DFT results

formula; system; theory; remark; O 1s XPS binding energy shift vs. the mean over O atoms in the defect-free film [eV]
a-InGaZnO4 (cooling rate 270 K/ps); "O atom (of a hydroxyl; neighbours Ga at 2.01 Å (which has 4 O), Zn at 2.09 Å (5 O), In at 2.23 Å (5 O); H at 0.975 Å; 0.98 Å from the defect) at an O vacancy holding two H (charge +2; as one H on metal and a hydroxyl; the missing O was bonded to 2 In, 1 Ga and 1 Zn; nearest metals Ga at 1.7 Å, Zn at 2.2 Å, In at 2.3 Å, In at 2.3 Å and In at 3.7 Å)"; HSE06 ΔSCF on r²SCAN geometries; "a learned potential made the glass; without the cell's charged background, about 0.2 eV higher per unit of positive charge"; 1.68